Computed values

With r2SCAN+rVV10, we obtain for C4H14Br4N2Sn in P21/c a G of 5.2 GPa, a Young's modulus of 13.6 GPa, a Poisson's ratio (μ) of 0.31, a calculated density of 2.81 g/cm^3, a hydrostatic bulk modulus of 11.6 GPa and an A^U of 1.4.
With DFT (r2SCAN), we obtain for the 119Sn Mössbauer resonance in SnPdMg5 in P4/mmm a Sn Mössbauer isomer shift with respect to CaSnO3 or SnO2 of 1.94 mm/s, a tin quadrupole splitting Δ of -1.03 mm/s, an electric field gradient (EFG) V_zz at tin nuclei of 12.4 ×10²¹ V/m² and a tin electric field gradient (EFG) asymmetry parameter of 0.00.
With DFT (r2SCAN), we obtain for Al3Pd12W in P4/mmm a C_abs/V of a small sphere in water (400–700 nm) of 11 μm²/μm³ and a C_abs/V of a small sphere in water (700–1350 nm) of 3.1 μm²/μm³.
Calculations on Pd5TeSe12 in C2/m with r2SCAN+rVV10 yield an electric field gradient (EFG) V_zz at tellurium nuclei of 5.47 ×10²¹ V/m² and a tellurium electric field gradient (EFG) asymmetry parameter of 0.04.
With DFT (r2SCAN), we obtain for Ca2Zn3Ge in Pmc21 an optical reflectivity R at 450 nm of 57 %, an optical reflectivity R at 550 nm of 57 %, an optical reflectivity R at 633 nm of 55 % and an optical reflectivity R at 650 nm of 56 %.
With r2SCAN+U, we obtain for CrNb3(PO4)6 in R3 a formation energy per atom of -2.68 eV atom⁻¹.
With DFT (r2SCAN), we obtain for NiMgLa2Ca in P4/mmm a d_NN(Mg–Ni) of 2.63 Å, a d_NN(La–Ni) of 2.73 Å and a d_NN(Ca–La) of 3.79 Å.
Calculations on GaIn5Sr in P4/mmm with DFT (r2SCAN) yield an interband imaginary permittivity ε″ at 3 eV of 9.8 and an interband imaginary permittivity ε″ at 5 eV of 2.8.